Calculated properties

| crystal | case | functional | remark | result |
|---|---|---|---|---|
| decomposition of surface-bound N2O to surface-bound N2 and O on Rh(111) with 3.0 coadsorbed CH2CHCH2 per nm² | 1.01 nm² cell | rev-vdW-DF2 | this method missed its lab check on clean surfaces' barriers; no saddle was found on the path; the top lies below the separated reactants or products | energy of the proposed path's top above the adsorbed reactant -0.01 eV; energy of the proposed path's top above the separately adsorbed products 2.34 eV; energy of the proposed path's top relative to the gas-phase reactant -0.75 eV; energy of the proposed path's top less that on the clean surface, both relative to the gas -0.35 eV |
| O on C's site with added H near the interface of nitrided SiO2 on the polar faces of 4H-SiC | 3.3 Å into the 4H-SiC from interface 1, the Si face, (0001), of 4H-SiC against nitrided SiO2 | HISS | one site in one model; not checked against measurements | binding energy (positive if bound) relative to a free H atom (charge +2 before and after) -0.84 eV; binding energy (positive if bound) relative to a free H atom (charge +1 before and after) 2.42 eV; binding energy (positive if bound) relative to a free H atom (charge 0 before and after) 1.81 eV; binding energy (positive if bound) relative to a free H atom (Fermi level at the VBM of 4H-SiC) 1.09 eV; binding energy (positive if bound) relative to a free H atom (Fermi level at mid-gap of 4H-SiC) 2.08 eV; binding energy (positive if bound) relative to a free H atom (Fermi level at the CBM of 4H-SiC) 1.97 eV |